{"formula": "GaInS₂", "case": "atomically thin sheet, on the lattice of InGaSe2", "xc": "PBE0@PBE", "calculated band gap [eV]": 2.5}
{"formula": "ZrHf₃N₂", "sg": "No. 71", "xc": "PBE", "density [g/cm³]": 11.52, "mean distance to the nearest neighbour [Å]": 2.243, "lattice constant a [Å]": 6.547, "lattice constant b [Å]": 7.568, "lattice constant c [Å]": 7.621}